Calculated properties

Task: estimate the r2SCAN+rVV10 result for La3Sb2Se (Fddd).
Answer: formation energy -1.78 eV/atom

Q: What does r2SCAN+rVV10 give for RbNaMg$_{2}$As$_{2}$ (P4mm)?
A: The formation energy is -0.78 eV/atom.

Task: estimate the r2SCAN result for Sc$_{2}$MnFeGe$_{2}$C (Cm).
Answer: formation energy -0.55 eV/atom

Task: estimate the r2SCAN+rVV10 result for RbHoSe$_{2}$ (R$\bar{3}$m).
Answer: formation energy -2.04 eV/atom

Q: What does r2SCAN give for V$_{5}$Co$_{8}$ (R$\bar{3}$m)?
A: The formation energy is 0.00 eV/atom.

Q: What does r2SCAN give for Mg4MnSe5 (C2/m)?
A: The formation energy is -1.34 eV/atom.

Task: estimate the r2SCAN result for Y$_{6}$Pt$_{2}$N (P2$_{1}$/c).
Answer: formation energy -1.08 eV/atom

Task: estimate the r2SCAN result for BaCaHg$_{2}$F$_{8}$ (I$\bar{4}$m2).
Answer: formation energy -2.88 eV/atom